DFT results

## antipolar orthorhombic ZrO2 (Pbca) with 3.12% of the cations replaced by Y and 1.56% of the anions by H, unstressed, disorder represented by a single Zr31YO63H quasirandom cell
DFT-PBEsol results
remark: not checked against measurements
shortest edge of the pseudocubic cell: 5.029 Å
middle edge of the pseudocubic cell: 5.081 Å
longest edge of the pseudocubic cell: 5.251 Å

## La+V co-substituted HfO2 with the tetragonal P42/nmc structure (cation-site fractions: 6.25% La, 6.25% V), unstressed, disorder represented by a single Hf28La2V2O64 quasirandom cell
DFT (LDA) results
remark: not checked against measurements; the tetragonal cell is distorted, and is tetragonal only on average
shortest edge of the pseudocubic cell: 5.040 Å
middle edge of the pseudocubic cell: 5.070 Å
longest edge of the pseudocubic cell: 5.125 Å

## Al-doped orthorhombic Pbcn HfO2 with 12.5% of cation sites doped and charge-compensating O vacancies on 3.12% of O sites, ε_xx = ε_yy = -2% referred to the polar phase's (001) plane, this phase's own lowest-energy orientation, one SQS realization, Hf28Al4O62
DFT-r2SCAN results
remark: not checked against measurements
shortest edge of the pseudocubic cell: 4.883 Å
middle edge of the pseudocubic cell: 5.172 Å
longest edge of the pseudocubic cell: 5.658 Å

## vacancy-compensated Be-doped ZrO2 in the antipolar Pbca structure, 3.12% Be on cation sites, 1.56% V_O on O sites, ε_xx = ε_yy = -2% referred to the polar phase's (001) plane, this phase's own lowest-energy orientation, one SQS realization, Zr31BeO63
DFT (LDA) results
remark: not checked against measurements
shortest edge of the pseudocubic cell: 4.934 Å
middle edge of the pseudocubic cell: 5.104 Å
longest edge of the pseudocubic cell: 5.212 Å

## vacancy-compensated La-doped ZrO2 in the antipolar Pbca structure, 6.25% La on cation sites, 1.56% V_O on O sites, ε_xx = ε_yy = -1% referred to the polar phase's (111) plane, this phase's own lowest-energy orientation, one SQS realization, Zr30La2O63
DFT-r2SCAN results
remark: not checked against measurements
shortest edge of the pseudocubic cell: 5.058 Å
middle edge of the pseudocubic cell: 5.121 Å
longest edge of the pseudocubic cell: 5.284 Å

## antipolar orthorhombic (Pbca) Hf0.5Zr0.5O2 with Sr on 6.25% of the cation sites and compensating vacancies on 3.12% of the O sites, clamped to the polar phase's (111) plane at 0% biaxial strain, in its own lowest orientation, one quasi-random Hf15Zr15Sr2O62 cell
DFT (LDA) results
remark: not checked against measurements
shortest edge of the pseudocubic cell: 4.979 Å
middle edge of the pseudocubic cell: 5.066 Å
longest edge of the pseudocubic cell: 5.222 Å

## vacancy-compensated La-doped Hf0.5Zr0.5O2 in the antipolar Pbca structure, 12.5% La on cation sites, 3.12% V_O on O sites, ε_xx = ε_yy = -2% referred to the polar phase's (111) plane, this phase's own lowest-energy orientation, one SQS realization, Hf14Zr14La4O62
DFT (LDA) results
remark: not checked against measurements
shortest edge of the pseudocubic cell: 4.994 Å
middle edge of the pseudocubic cell: 5.091 Å
longest edge of the pseudocubic cell: 5.204 Å

## antipolar orthorhombic (Pbca) Hf0.75Zr0.25O2 with Sc on 6.25% of the cation sites and compensating vacancies on 1.56% of the O sites, stress-free, one quasi-random Hf23Zr7Sc2O63 cell
DFT-PBEsol results
remark: not checked against measurements
shortest edge of the pseudocubic cell: 4.999 Å
middle edge of the pseudocubic cell: 5.063 Å
longest edge of the pseudocubic cell: 5.218 Å

## polar Pca2₁ phase of ZrO2 with 6.25 cat.% Er and compensating vacancies on 1.56% of O sites, ε_xx = ε_yy = -2% referred to the polar phase's (111) plane, this phase's own lowest-energy orientation, one SQS realization, Zr30Er2O63
DFT-PBEsol results
remark: not checked against measurements
shortest edge of the pseudocubic cell: 5.041 Å
middle edge of the pseudocubic cell: 5.070 Å
longest edge of the pseudocubic cell: 5.216 Å

## Al,Ta-codoped polar orthorhombic Hf0.5Zr0.5O2 (Pca2₁) with 6.25% Al and 6.25% Ta on the cation sites, ε_xx = ε_yy = +2% referred to the polar phase's (001) plane, this phase's own lowest-energy orientation, one SQS realization, Hf14Zr14Al2Ta2O64
DFT-r2SCAN results
remark: not checked against measurements
shortest edge of the pseudocubic cell: 4.972 Å
middle edge of the pseudocubic cell: 5.110 Å
longest edge of the pseudocubic cell: 5.379 Å

## Hf0.5Zr0.5O2:Si,Ce (6.25 and 6.25 cat%, respectively) in the monoclinic P21/c phase, unstressed, disorder represented by a single Hf14Zr14Si2Ce2O64 quasirandom cell
r2SCAN+rVV10 results
remark: not checked against measurements; the monoclinic phase is strongly distorted
shortest edge of the pseudocubic cell: 5.132 Å
middle edge of the pseudocubic cell: 5.132 Å
longest edge of the pseudocubic cell: 5.374 Å

## antipolar orthorhombic (Pbca) HfO2 with Sr on 6.25% of the cation sites and Ta on 12.5% of the cation sites, stress-free, one quasi-random Hf26Ta4Sr2O64 cell
r2SCAN+rVV10 results
remark: not checked against measurements
shortest edge of the pseudocubic cell: 5.009 Å
middle edge of the pseudocubic cell: 5.067 Å
longest edge of the pseudocubic cell: 5.236 Å